Computed values

Within G0W0 from r²SCAN, cesium aluminum sulfide (CsAlS2) [No. 215] is found to have an offset of the lowest direct bandgap above the fundamental bandgap in one-shot GW before excitonic corrections of 0.00 eV.